Computed values

Sc2InAlN4 (No. 166), ordering with R-3m symmetry, 20% of pairs unlike / DFT-PBEsol / ΔE_f: -1.28 eV atom⁻¹
CdAsTe3 (No. 12) / PBE+D3(BJ) (remark: doubtful) / density of states within about 0.2 eV of the Fermi energy: 0.174 states/eV per atom
BaSrLaRuO6 (No. 146), -3% biaxial strain parallel to (0001) / DFT-PBE / strain perpendicular to the (0001) plane: 6.412 %
AuAlSe2, sheet, +3% biaxial strain in its plane / DFT-PBE / mean NN distance: 2.459 Å / separation of the outermost nuclei along the surface normal: 3.142 Å / shortest Au nearest-neighbour distance: 2.562 Å / longest center-to-vertex distance in the Au coordination polyhedron: 2.703 Å
AuCu3-type ScIn3 (No. 221), +2% biaxial strain parallel to (001) / DFT-PBEsol / density of states within about 0.2 eV of the Fermi energy: 0.492 states/eV per atom / average band velocity magnitude at E_F: 6.023 10⁵ m/s / E(ε) − E(0): 6.348 meV per atom / half-trace of the in-plane stress tensor (compression negative): 2.289 GPa
antifluorite K2Te, at 2 GPa / DFT-PBEsol / calculated E_g (direct): 2.522 eV
ordered Cd0.5Zn0.5Se (No. 156) / DFT-PBEsol / frequency of the lowest Γ-point optical mode (negative values denote imaginary frequencies): 39.93 cm-1
Cr6Ni16Si7 (Fm-3m) / DFT-PBE / maximum local spin moment: 0.000 Bohr magnetons
CoCl2, nanosheet, ε_xx = +1.5%, other strain components zero, x ∥ shortest lattice vector / DFT-r2SCAN / ionization potential: 6.98 eV
Mg10Al3Sn (Cm) / PET-MAD-S 1.6 (machine-learned potential) (remark: without LO-TO splitting) / top zone-centre optical mode: 317 cm-1
SnSbF (No. 187) / rVV10 / calculated energy band gap: 0.00 eV
NbPtNi2Si4 (No. 6) / DFT (LDA) / density of states within about 0.2 eV of the Fermi energy: 0.420 states/eV per atom